First-principles data

With HSE06 ΔSCF, we obtain for a Zr atom (bonded to 2 F at 2.04 to 2.15 Å and 5 O at 2.04 to 2.16 Å; bonded to the added F; 1.6 Å into the orthorhombic Hf0.5Zr0.5O2 from the interface) at an O vacancy with added 2 F (charge 0; 0.7 Å into the orthorhombic Hf0.5Zr0.5O2 from the interface) in a stack of (100)-oriented orthorhombic Hf0.5Zr0.5O2 on amorphous SiO2 (remark: atoms' shifts narrowly missed their lab check; one small model of the interface; the alloy is an ordered stand-in) a defect-induced shift in the Zr 3d binding energy of the same atom of 0.64 eV.